Task: estimate the optB86b-vdW result for SbSO (I4/mmm).
Answer: DOS near EF (about ±0.2 eV) 0.098 states/eV per atom